## RuAl(110)/Pca2_1-Hf0.5Zr0.5O2(001)/RuAl(110) heterostructure under short-circuit boundary conditions, 8 cation planes thick, ordered alloy, CsCl-type RuAl strained to fit the film, abrupt single-domain model, polarization counted from cubic fluorite, with 1/2 O removed and 1/2 F added for each outermost cation at its top interface, polarized away from the top interface
PBEsol on r²SCAN+rVV10 geometries results
remark: not checked against measurements
electric field in the film perpendicular to the interfaces (positive in the polarisation direction): 0.9 MV/cm

## short-circuited TiN(111)/Hf0.5Zr0.5O2(001)/TiN(111) capacitor with a polar Pca2_1 film and Ti-terminated electrodes, 8 cation planes thick, ordered alloy, rock-salt TiN strained to fit the film, single domain, polarization counted from cubic fluorite, with Ga in place of all the outermost cations and 1/2 O removed for each outermost cation at its top interface, polarized toward the top interface
PBEsol on r²SCAN+rVV10 geometries results
remark: not checked against measurements; an interface reacted
electric field in the film perpendicular to the interfaces (positive in the polarisation direction): 3.3 MV/cm

## zero-bias MIM junction of FE Hf0.5Zr0.5O2(001) (Pca2_1) with Mo(110) on both sides, 8 cation planes thick, ordered alloy, bcc Mo strained to fit the film, abrupt single-domain model, polarization counted from cubic fluorite, with 1/2 O added and 1/2 H added for each outermost cation at its top interface, polarized toward the top interface
PBEsol on r²SCAN+rVV10 geometries results
remark: not checked against measurements
electric field in the film perpendicular to the interfaces (positive in the polarisation direction): -0.2 MV/cm

## zero-bias MIM junction of FE HfO2(001) (Pca2_1) with Mo(110) on both sides, 8 cation planes thick, bcc Mo strained to fit the film, abrupt single-domain model, polarization counted from cubic fluorite, with 1/2 H added for each outermost cation at its top interface, polarized away from the top interface
r²SCAN+rVV10 results
remark: not checked against measurements
electric field in the film perpendicular to the interfaces (positive in the polarisation direction): 3.2 MV/cm